Simulation summary

KTlMnO2 (space group Ama2); PBE+U; E_form: -1.34 eV atom⁻¹
CdPtInPb (space group F-43m); DFT (PBEsol); E_form: 0.06 eV atom⁻¹
MnCrGaO4 (space group Imma); PBE+U; E_form: -2.02 eV atom⁻¹
ordered SnS0.5Se0.5, nanosheet; RPBE; E_form: -0.41 eV atom⁻¹
SnPbO2 (space group P4/nmm); DFT-LDA; E_form: -1.42 eV atom⁻¹
ordered Zr0.25Ti0.75Si (space group Pmm2); MACE-MPA-0 (machine-learned potential); E_form: -0.54 eV atom⁻¹
ordered Na0.5Li0.5Se (space group P3m1); LAK (remark: doubtful: it includes the strain energy of another functional's geometry); E_form: -0.97 eV atom⁻¹
RuCoNiSi6 (space group P3m1); DFT (PBEsol); E_form: -0.47 eV atom⁻¹
6H-SiC (space group P63mc); TPSS; E_form: -0.37 eV atom⁻¹; vs experiment: formation enthalpy -65.2 kJ/mol (6H, 298 K)
W7Fe6B8 (space group P2/m); DFT (PBE); E_form: -0.32 eV atom⁻¹
Pb2TiSnO6 (space group Amm2); DFT (PBEsol); E_form: -1.95 eV atom⁻¹
BaAl2HfO6 (space group Imm2); DFT (PBE); E_form: -2.91 eV atom⁻¹
In3Sr (space group P6_3/mmc); DFT (PBEsol); E_form: -0.36 eV atom⁻¹
ordered Zn0.25Hg0.75Te (space group P-43m); DFT-LDA; E_form: -0.20 eV atom⁻¹
TmTb2Co3Al8 (space group Immm); DFT (PBE); E_form: -0.45 eV atom⁻¹
Tl2HgBiF6 (space group Fm-3m); WC (remark: doubtful: it includes the strain energy of another functional's geometry); E_form: -1.67 eV atom⁻¹
ordered Cs0.5Li0.5TaO3 (space group P4/mmm); TPSS (remark: doubtful: it includes the strain energy of another functional's geometry); E_form: -2.46 eV atom⁻¹
ordered Sr0.5Ca0.5O (space group Pnma); MACE-MPA-0 (machine-learned potential); E_form: -2.88 eV atom⁻¹
SrLaScO4 (space group I4mm); r2SCAN+rVV10 (remark: doubtful: it includes the strain energy of another functional's geometry); E_form: -3.65 eV atom⁻¹
ZnSe (space group P6_3/mmc); PBE+D3; E_form: -0.41 eV atom⁻¹; vs experiment: ZnSe (F-43m): formation enthalpy -163 kJ/mol (298 K)
SrPbTiSnO6 (space group Pmmm); PW91; E_form: -2.32 eV atom⁻¹
ordered WS0.5SeTe0.5 (space group Cm); optB88-vdW (remark: doubtful: it includes the strain energy of another functional's geometry); E_form: -0.48 eV atom⁻¹
TaMo2 (space group I4/mmm); MACE-MPA-0 (machine-learned potential); E_form: -0.16 eV atom⁻¹
InAl2As2P (space group P3m1); DFT (PBEsol); E_form: -0.37 eV atom⁻¹